When Pb2HfTiO6 (Pmm2) (under biaxial strain of +1% in the (100) plane) is calculated with PBE, the computed band-gap energy is 2.4 eV. We ran LDA on ordered Mg0.5Zn0.5O (Cm) (P3m1 ordering) and found that its energy relative to the Pm ordering is -2.427 meV/atom. When wurtzite indium phosphide is calculated with GFN1-xTB (tight binding), the C44 is 20.27 GPa, the VRH Poisson's ratio is 0.333, the Vickers hardness (empirical model) is 3.849 GPa, the polycrystalline P-wave velocity is 4.736 km/s, the isotropic aggregate VS is 2.372 km/s and the Debye temperature (elastic) is 265.0 K. As measured, InP (F-43m) has a microindentation hardness of 4.1 GPa, a longitudinal speed of sound of 5.16 km/s, a transverse speed of sound of 3.1 km/s and a Debye temperature of 322 K (calorimetric, low-temperature specific heat). As measured, InP (zincblende, F-43m) has a Poisson's ratio of 0.369 (300 K, stress and strain within {111} plane; derived from measured elastic constants, ultrasonic wave velocity). When a sheet of WS2 (tungsten disulfide) (biaxial in-plane strain ε = -1%) is calculated with PBE, the softest optical mode frequency at q = 0 (negative if unstable) is 289.3 1/cm. We ran PBEsol on NaLiFe2F6 (Amm2) and found that its V/N is 11 Å3/atom. When Cd3Ga2O6 (R3m) (ε = +3% along [11-20], all other strain components zero) is calculated with PBEsol, the average nearest-neighbor distance is 2.068 Å, the minimum first-shell distance around O is 1.942 Å and the first-shell O bond distance (max.) is 2.227 Å. When CdSnTe3 (R3m) is calculated with PBE, the length of lattice vector a is 4.394 Å, the unit cell dimension c is 27.70 Å, the mass per unit volume is 6.605 g/cm³, the average nearest-neighbor distance is 3.007 Å, the minimum first-shell distance around Cd is 2.920 Å and the first-shell Cd bond distance (max.) is 3.143 Å. When CdMgAl4O8 (F-43m) is calculated with SevenNet-l3i5 (machine-learned potential), the compression modulus is 183 GPa. When MnFePtNi9 (Amm2) is calculated with SevenNet-0 (machine-learned potential), the compression modulus is 195 GPa. We ran r2SCAN on Rb4NaFeO4 (Pmmn) and found that its largest local magnetic moment (spin contribution) is 3.940 μ_B. We ran GFN1-xTB (tight binding) on GaAl2P3 (Cmc21) (Cmc21 ordering, 44% unlike pairs) and found that its V/N is 22 Å3/atom. We ran AM05 on TiSiC2 (P63mc) and found that its E_form is -0.1 eV atom⁻¹. We ran r2SCAN on a sheet of HSnPO3 and found that its directional harmonic mean hole mass ⟨1/mh*⟩⁻¹ is 1.778 m0. When ordered Sn0.5Si0.5O2 (P2) (+2% uniaxial strain parallel to [010]) is calculated with mBJ, the directional harmonic mean hole mass ⟨1/mh*⟩⁻¹ is 7.888 m0. We ran LDA on ScAlN2 (R-3m) (+2% biaxial strain in the (0001) plane) and found that its directional harmonic mean hole mass ⟨1/mh*⟩⁻¹ is 0.445 m0 and its average of the two in-plane principal stresses (tension taken as positive) is 10.95 GPa. We ran PBE on Sc2GaN3 (Cm) and found that its computed band-gap energy is 1.5 eV.